DFT results

P-3m1 Nd2O2S(0001)/F-43m GaAs(111)B by r2SCAN+rVV10 with HSE06 band edges (remark: 4f levels left out) -> barrier height for holes going from the film to the substrate -1.51 eV, barrier height for electrons going from the substrate to the film 1.07 eV
I41md TaP(101) on Pmc21 ScAlN2(100) [wurtzite (11-20)], fit 2 by r2SCAN+rVV10 with HSE06 band edges (remark: this method failed a lab check: a barrier's change between two metals on one substrate) -> electron barrier height 1.86 eV, hole barrier height 2.35 eV
SiN2 in Pa-3, cubic by evGW0 -> calculated bandgap energy 7.46 eV
Pca2_1 CoAsS(010) with a Cmcm HfGe2(010) overlayer by r2SCAN+rVV10 (remark: this method failed a lab check: work of separation) -> work of separation 2.31 J/m2
La8Ge5Te in I-4, tetragonal by r2SCAN -> crystal density 6.33 g/cm3, E_compound − E_competing phases 20 meV atom⁻¹, cohesive energy 4.86 eV per atom, DOS at EF 0.78 per eV per atom
Pm-3m PbTiO3(110) on Pm-3m BaSnO3(110), fit 3 by r2SCAN+rVV10 with HSE06 band edges -> barrier height for holes going from the film to the substrate 0.968 eV, barrier height for electrons going from the substrate to the film 1.09 eV
Fm-3m ZrN(100)/I4/mmm Sr4As2O(001) contact by r2SCAN+rVV10 with HSE06 band edges (remark: this method failed a lab check: a barrier's change between two metals on one substrate) -> electron barrier height -0.0559 eV, hole barrier height 1.80 eV
P3_121 BiPO4(0001)/R3m InSe(0001) by r2SCAN+rVV10 with HSE06 band edges -> barrier height for holes going from the film to the substrate -2.03 eV, barrier height for electrons going from the substrate to the film 1.93 eV
Fm-3m CaS(100)/Pnma Ca2Si(001) by r2SCAN+rVV10 with HSE06 band edges -> barrier height for holes going from the film to the substrate -2.91 eV, barrier height for electrons going from the substrate to the film -0.189 eV
P-3m1 Sc2C(01-11)/R-3m CuInO2(01-12) contact by r2SCAN+rVV10 with HSE06 band edges (remark: this method failed a lab check: a barrier's change between two metals on one substrate) -> electron barrier height -0.0692 eV, hole barrier height 1.76 eV
P4/nmm SrHCl(001)/F-43m InP(100) by r2SCAN+rVV10 with HSE06 band edges -> barrier height for holes going from the film to the substrate -1.96 eV, barrier height for electrons going from the substrate to the film 1.70 eV
1L-CdPSe3/1L-ZrS2 by r2SCAN+rVV10 with HSE06 band edges -> barrier height for electrons going from the bottom layer to the top layer 1.10 eV
Pm-3m SrTiO3(100) on Cmc21 SrBi2Ta2O9(100) by r2SCAN+rVV10 with HSE06 band edges -> barrier height for holes going from the film to the substrate 0.120 eV, barrier height for electrons going from the substrate to the film -0.280 eV
Zn3TeSe2 in Cc, monoclinic, (33-1) slab by r2SCAN -> E_surf 0.37 J/m2
P6_3/mmc Ru(10-11) with an I4/mcm Hf2Si(101) overlayer by r2SCAN+rVV10 -> work of separation 4.98 J/m2, closest atomic contact across the interface 2.40 Å, contact potential across the interface -1.49 eV
Pa-3 PtP2(100)/I4mm Pb2ZrTiO6(110) [perovskite (100)] by r2SCAN+rVV10 with HSE06 band edges -> barrier height for holes going from the film to the substrate 1.93 eV
C2/m CuAl(001) with a C2/m TiO(20-1) overlayer, fit 2 by r2SCAN+rVV10 -> work of separation 2.57 J/m2, closest atomic contact across the interface 2.08 Å, contact potential across the interface -1.55 eV
Al0.8125Ga0.1875As/ZnS0.3125Se0.6875 heterojunction, coherently strained to (110)-oriented Ge by HSE06 with spin–orbit coupling -> barrier height for holes going from the first layer to the second layer 0.732 eV, calculated Eg(first layer) 1.96 eV, calculated Eg(second layer) 2.38 eV
PdGe on SiGe(110) by r2SCAN -> interface energy E_int 0.961 J/m2
F-43m ZnS(111)A on Fm-3m CaF2(111), fit 3 by r2SCAN+rVV10 -> work of separation 0.724 J/m2, closest atomic contact across the interface 2.14 Å, interface dipole Δ 0.792 eV
F-43m CdSe(110) on R-3m KErTe2(10-14) by r2SCAN+rVV10 with HSE06 band edges (remark: 4f levels left out) -> barrier height for holes going from the film to the substrate -0.829 eV, barrier height for electrons going from the substrate to the film -1.08 eV
P-1 Te3SeO8(001) with a P-3m1 HfS2(0001) overlayer by r2SCAN+rVV10 -> work of separation 0.214 J/m2, closest atomic contact across the interface 3.15 Å, interface dipole Δ 0.0102 eV
Pm-3m BaZrO3(100) with a Fm-3m NaI(100) overlayer by r2SCAN+rVV10 -> work of separation 0.460 J/m2, closest atomic contact across the interface 2.44 Å, interface dipole Δ 0.999 eV
SrZrO3/Sr0.5Pb0.5ZrO3 heterojunction, coherently strained to (001)-oriented NdScO3 by a dielectric-dependent hybrid with spin–orbit coupling (remark: this method failed a lab check: barrier for electrons) -> barrier height for electrons going from the first layer to the second layer -0.378 eV